Computed values

V2Ti3P3 (space group P63/mcm, No. 193) was studied in DFT-r2SCAN, where its net spin moment equals 0.0 μ_B/atom.
Within DFT-HSE06, Cu2CdSiTe2S2 (space group C2) is found to have a theoretical minimum vertical gap between the valence and conduction bands of 1.62 eV, a theoretical band gap with SOC of 1.55 eV and a theoretical Eg^dir (with SOC) of 1.55 eV.